Computed values

gaseous TiF was studied in ωB97M(2)//PBE0-D3(BJ), where its energy of the broken-symmetry doublet relative to the quartet equals 31.3 kJ mol⁻¹.

Within r²SCAN ΔSCF on r²SCAN+rVV10 geometries, a surface Hf atom (bonded to 5 O, and to F of the adsorbate; 1.2 Å below the adsorbate-free surface's top heavy atom) beside reacted WF6 (split into F5W (on Hf and O) and F (on Hf)) on bare monoclinic HfO2(-111) (coverage 0.76 per nm²) (remark: its lab check passed, but had no case like this; other products may be lower; less sure for a transition metal in a compound) is found to have a Hf 4f7/2 CLS relative to the substrate component of 0.42 eV, an initial-state part of BE(Hf 4f7/2) − BE(substrate Hf 4f7/2) of 0.29 eV and a final-state (screening) contribution to the Hf 4f7/2 binding energy shift from the substrate line of 0.13 eV.

Within optB88-vdW//rev-vdW-DF2, the CH3NHCH2/Ru(0001) adsorption system (remark: the same calculation in rev-vdW-DF2 missed its lab check) is found to have an E_form (ref. CH4(g), NH3(g), H2(g)) of 0.82 eV.

anatase TiO2 with 1 Er for Ti and 1 F for O in 8 formula units (lowest arrangement found, stress-free, space group Cm, the ideal anatase cell's axes a ≤ b, single domain at 0 K and fixed strain) was studied in PBEsol (remark: the same calculation in r2SCAN+rVV10 missed its lab check; functionals disagree on whether it's polar; the cell is polar, so this may be a frozen ferroelectric's response), where its b-axis large-signal dielectric constant κ for a ±1 MV/cm field swing equals 123, its field-induced polarization along b at 1 MV/cm equals 10.80 μC/cm2 and its b-axis energy storage density (ESD) at 1 MV/cm equals 4.01 J/cm³.

wz-AlN:In,Y with 8.33% In and 8.33% Y as percentages of all cation sites (cell and ions relaxed to zero stress, one Al40In4Y4N48 SQS cell, single ferroelectric domain) was studied in HSE06 (remark: the same calculation in r2SCAN+rVV10 missed its lab check), where its d33 equals 6.9 pm/V, its d31 equals -2.9 pm/V, its d15 equals -3.7 pm/V and its effective piezoelectric coefficient d33,f of a clamped film along c equals 4.83 pm/V.

Cl in place of one Rh atom 3.3 Å below the Si-terminated MnP-type RhSi(011) surface (axes b < a < c, Cl relaxes off the site) was studied in BEEF-vdW on rescaled rev-vdW-DF2 geometries (remark: the same calculation in rev-vdW-DF2 missed its lab check on pure metals; a whole plane shifted sideways, so it may depend on the slab's size), where its Cl_Rh defect formation energy with chemical potentials fixed by gas-phase HCl minus ½ H2 for Cl and the elemental solid for Rh equals 4.72 eV.

Si-C bond breaking in the Si(OH)3-CH(SiH3)2 model cluster for SiC or SiCO (etch species: HF2⁻, solvent: water) (microsolvated by 3 extra waters, 1 mol/L etchant, associative route) was studied in ωB97M-V/SMD//B3LYP-D4 (remark: this method missed its lab check), where its electronic complexation energy (reactant complex minus separated reactants) equals -59.2 kJ mol⁻¹, its relative electronic energy of TS1 (Si–F bond forming, separated reactants = 0) equals -15.7 kJ mol⁻¹, its electronic energy of INT (adduct) relative to infinitely separated reactants equals -42.4 kJ mol⁻¹, its relative electronic energy of transition state 2 (Si-C scission and H transfer, separated reactants as zero) equals 51.2 kJ mol⁻¹ and its E_elec(PC) rel. to isolated reactants equals -145.9 kJ mol⁻¹.

Within transition-state theory on r²SCAN+rVV10, Cu/Ir(111) (single adatom, B step, triangular microfacet) (remark: this method missed its lab check on barriers; the program warned about an electronic state) is found to have a step-down hop rate per path at 25 °C of 190000 s⁻¹, a step-down hop rate per path at 100 °C of 5e+06 s⁻¹, a step-down hop rate per path at 250 °C of 2.1e+08 s⁻¹ and a step-down hop rate per path at 400 °C of 1.7e+09 s⁻¹.

The initial uptake of dichlorobis(cyclopentadienyl)hafnium with no inhibitor on amorphous WO3 with 4.1 OH per nm² (a model of tungsten's native oxide) versus amorphous SiO2 with 4.1 OH per nm² (precursor at 10 Pa) was studied in transition-state theory on optB88-vdW//r²SCAN+rVV10 (no better than guessing on published processes) (remark: r2SCAN+rVV10 missed its lab check on sticking probabilities; first steps on ideal surfaces, not a film's selectivity; one patch of a glass that a learned potential made; the reference surface relaxed to a lower form; the slab has a lower form; this approach missed its lab check on selectivity; uptake on SiO2 may be too low; uptake on oxidised W may be too low), where its decimal log of the ratio of uptake rates on oxidized W and on SiO2 at 250 °C equals 1.3.

A Ga atom (bonded to 4 O; to 5 O without the defect; 2.41 Å from the defect) at interstitial H (charge -1; as a hydroxyl; nearest metals Zn at 2.4 Å, Ga at 2.4 Å, Zn at 2.5 Å, In at 2.7 Å and In at 2.8 Å) in InGaZnO4 in the amorphous state was studied in r²SCAN (remark: not checked against measurements; a learned potential made the glass; metals trap two of the electrons, and in HSE06 such forms are almost never as stable as charge +1; without the cell's charged background, about 0.2 eV higher per unit of positive charge; with the core hole its sign may differ), where its initial-state chemical shift of the Ga 1s binding energy from its mean in the defect-free film equals -0.24 eV and its Ga 1s binding energy shift without final-state effects, relative to the same atom in the absence of the defect equals -0.09 eV.

Within r²SCAN+rVV10, a shorted capacitor of tetragonal (P4mm) PbTiO3 (001) between MoO2-ended SrMoO3(001) electrodes (17 cation planes thick, ending in PbO, cubic perovskite SrMoO3 strained to fit the film, abrupt single-domain model, planes counted from the interface that the polarization points away from) (remark: not checked against measurements) is found to have an average cation Bader charge in cation layer 13 of 1.43 e, an average cation Bader charge in cation layer 14 of 2.26 e, an average cation Bader charge in cation layer 15 of 1.42 e, an average cation Bader charge in cation layer 16 of 2.23 e and an average cation Bader charge in cation layer 17 of 1.43 e.

Within RPBE at r²SCAN's lattice, a Sn–H defect pair (Sn_Si–H_i) in α-quartz silica (charge +1, C1 symmetry, local vibrational mode: the highest of 2, mainly a stretch of O-H) (remark: rough, as the stretch pulls hard on its neighbours) is found to have a harmonic wavenumber ν̃ of 3269 1/cm.

Hf0.5Zr0.5O2 (polar orthorhombic Pca2₁) doped with Cd on 3.12% of the cation sublattice and charge-balanced by vacancies on 1.56% of O sites (zero stress, one Zr16Hf15CdO63 special quasirandom structure (SQS)) was studied in r²SCAN+rVV10, where its mean BEC of Cd equals 2.48 e, its mean BEC of Hf equals 5.23 e, its mean BEC of Zr equals 5.31 e and its mean BEC of O equals -2.63 e.

An interstitial Br atom (Br_i) in rhodium metal [Fm-3m] (Br absorbed from Br2 gas into its preferred site, coordinated to 6 Rh) was studied in r²SCAN+rVV10 on rescaled r²SCAN geometries (remark: not checked against measurements; the small cell strains the interstitial, raising its energy), where its solution energy without ZPE correction equals 7.07 eV and its solution energy E_sol with r²SCAN ZPE equals 7.12 eV.

Within r²SCAN+rVV10, the reaction [C2H2N3]* + Ru(tmm)(CO)3 → [C2H2N3]Ru(tmm)(CO)2* + CO (Ru(tmm)(CO)3 = tricarbonyl(trimethylenemethane)ruthenium) at a full inhibitor layer of 1,2,4-triazole (bound by triazole → C2H2N3* + ½ H2; 5.6 per nm²), less one molecule per cell, on bare TiN(100) (1.78 nm² cell) (remark: its electronic state is in doubt) is found to have a reacting Ru-N distance at the transition state of 2.20 Å and a reacting Ru-C distance at the transition state of 2.51 Å.

Within TASK, a Si dangling bond (backed by three Si) near the interface of ZrO2/SiO2 on Si(001) (0.6 Å into the Si from interface 1, the upper (001) face of Si against SiO2) (remark: one site in one model; one charge is only metastable; the same calculation in HSE06 failed its lab check) is found to have an E(+1/0) − E_V, with E_V of Si of -0.32 eV.

Within HSE06-D3(BJ)//r²SCAN+rVV10, the reaction SiHCl3(g) → SiCl3* + H* (dissociative adsorption; SiCl3 goes to the Si atom and H to the C atom) at an atom of a step's edge and a top atom bonded to it (bare C and bare Si) on 4H-SiC(0001) with bilayer-height steps and H termination away from the reaction site (lateral cell area of 2.62 nm²) (remark: not checked against measurements) is found to have an E_ads before reaction (negative = bound) of -0.81 eV and a product energy referenced to the separated reactants of -3.18 eV.

a free-standing (111) slab of cubic (Fm-3m) ZrO2 with 5 cation layers (after adsorption of 2 H2O per 45 Å² on each of the two surfaces) was studied in r²SCAN+rVV10 (remark: not checked against measurements; the film left that phase as it relaxed, and what it became depends on the search; sensitive to the arrangement of H), where its cation Bader charge averaged over cation layer 1 (layer 1 at the face with the higher vacuum level) equals 2.67 e, its cation Bader charge averaged over cation layer 2 (layer 1 at the face with the higher vacuum level) equals 2.68 e, its cation Bader charge averaged over cation layer 3 (layer 1 at the face with the higher vacuum level) equals 2.69 e, its cation Bader charge averaged over cation layer 4 (layer 1 at the face with the higher vacuum level) equals 2.69 e and its cation Bader charge averaged over cation layer 5 (layer 1 at the face with the higher vacuum level) equals 2.67 e.

Within ωB97X-D3(BJ), gaseous ZnEt2(AsH3) (name: (arsine)diethylzinc) is found to have a Zn–C distance (center to ligand) of 1.968 Å, a Zn-As internuclear distance of 2.927 Å, a smallest arsenic–zinc–carbon angle of 93 deg, a maximum As–Zn–C valence angle of 99 deg and a ∠C–Zn–C of 168 deg.

Within ωB97M-V//PBE0-D3(BJ), the gas-phase reaction BF2Cl → BFCl + F (remark: not checked against measurements) is found to have a bond dissociation enthalpy at 298 K of 706.6 kJ mol⁻¹, a Gibbs free energy of reaction at 298 K and 1 bar of 663 kJ mol⁻¹, a Gibbs free energy of reaction at 500 K and 1 bar of 632 kJ mol⁻¹ and a Gibbs free energy of reaction at 700 K and 1 bar of 602 kJ mol⁻¹.

gaseous Ni(MeCp)F (name: fluoro(methylcyclopentadienyl)nickel) was studied in ωB97X-D3(BJ), where its E_ZPE equals 3.101 eV.

Within harmonic transition-state theory on rev-vdW-DF2, the reaction MoCp(CO)2(NO)* → Mo(cyclo[CCHCHCHCH])(CO)2(NO)* + H* on Mo(110) precovered with 11.4 H per nm² (lateral cell area: 1.75 nm²) (remark: this method missed its lab check on clean surfaces' barriers; the barrier may be too high, as the path starts above the reactants' lowest state; may be too fast, as any rise to the separated fragments isn't counted) is found to have a log10 of the probability of reaction per impinging gas molecule at 300 °C, provided the layer does not block it of 0.0.

GeCl4 adsorbed on bare anatase TiO2(101) (coverage 0.86 per nm², intact) was studied in HSE06-D3//r²SCAN+rVV10 (remark: not checked against measurements; at best metastable, as a reacted form is lower in r2SCAN+rVV10), where its E_ad (negative values indicate attraction to the surface) equals -0.86 eV.

Within rev-vdW-DF2, Al(dmap)(CH3)2 adsorbed on Ni(111) (dmap: 1-dimethylamino-2-propoxide) is found to have a vibrational zero-point energy change accompanying adsorption of 0 eV, a net Bader charge of the adsorbate of 0.03 e, a change in work function due to adsorption of one adsorbate per 1.32 nm² of -1.54 eV and an upper end of the adsorbate's harmonic vibrational spectrum of 3043 1/cm.